We ran r²SCAN on Ni2MnS4 (space group Imma) and found that its per-atom electron population of the occupied Ni(3d) states is 8.6, its centre of gravity of the occupied Ni 3d states with respect to the Fermi energy is -2.65 eV, its per-atom electron population of the occupied Mn(3d) states is 5.3, its centre of gravity of the occupied Mn 3d states with respect to the Fermi energy is -3.74 eV, its per-atom electron population of the occupied S(3p) states is 4.7 and its centre of gravity of the occupied S 3p states with respect to the Fermi energy is -4.19 eV.